Simulation summary

When an O vacancy with added N near the interface of amorphous SiO2 on amorphous InGaZnO4 (1.2 Å into the amorphous InGaZnO4 from interface 2) is calculated with HSE06 hybrid DFT (remark: one site in one model; a metastable level; includes a wider rearrangement of the stack; this method missed its lab check), the transition level above valence band of amorphous InGaZnO4 (+2/+1) is 1.50 eV and the transition level above valence band of amorphous InGaZnO4 (+1/0) is 1.05 eV.

When nitrogen on the oxygen site near the interface of a-Al2O3 on a-InGaZnO4 (6.5 Å into the amorphous InGaZnO4 from interface 1) is calculated with TASK (remark: one site in one model; includes a wider rearrangement of the stack; the same calculation in HSE06 missed its lab check), the transition level above valence band of amorphous InGaZnO4 (+2/-1) is 1.33 eV.